DFT results

Formula & System & Functional & Remark & Result \\
\hline
Si(100)-(2×1) with one Si–OH and one Si–H on every dimer (same-side OH ordering along the row) & reaction O-H* + O-Ta(NMe2)4* → (O)2Ta(NMe2)3* + HNMe2 (later ligand exchange; following O-H* + Ta(NMe2)5 → O-Ta(NMe2)4* + HNMe2; the grafted Ta is bonded to one O of the surface), 1.18 nm² supercell & HSE06-D3(BJ)//r2SCAN+rVV10 & r2SCAN+rVV10 missed its lab check on barriers; may be largely strain & activation barrier 0.43 eV; reverse barrier (from the adsorbed products) 0.85 eV; overall barrier (largest rise from any state to a later one, desorption included) 0.43 eV \\
Ge(111):H (1 H per top Ge) & etch step (*Ge)3Ge(OCH3) + H2O(g) → (*Ge)2Ge(OCH3)(OH) + *GeH (H2O breaking the Ge-Ge back bond), 1.25 nm² surface cell & HSE06-D3(BJ)//r2SCAN+rVV10 & r2SCAN+rVV10 missed its lab check on barriers & activation barrier (from the adsorbed state) 2.29 eV; transition-state energy (relative to the separated reactants) 1.95 eV; reverse barrier 1.04 eV \\
α-cristobalite SiO2(101) with 4.9 single silanols per nm² & reaction O-Ge(OMe)3* + Te(SiMe3)2 → O-Ge(OMe)2(Te(SiMe3))* + SiMe3(OMe) (ligand swap with a co-reactant; following O-H* + Ge(OMe)4 → O-Ge(OMe)3* + MeOH; the grafted Ge is bonded to one O of the surface), 1.63 nm² cell & HSE06-D3(BJ)//r2SCAN+rVV10 with a ωB97M-V cluster correction & not checked against measurements; a higher saddle may lie on the way & activation barrier (from the adsorbed state) 1.11 eV; transition-state energy (relative to the separated reactants) 0.14 eV; reverse barrier (from the adsorbed products) 1.86 eV; overall barrier (largest rise from any state to a later one, desorption included) 1.11 eV \\